Calculated properties

Within r2SCAN+rVV10 shifted to the HSE06 gap, C16H14N4O (P21) is found to have a long-wavelength refractive index of 1.75, an optical permittivity ε_opt of 3.06, a n(589 nm) of 1.79, a static electronic birefringence of 0.145, a birefringence at 589 nm of 0.159 and an Abbe number V_d of 29.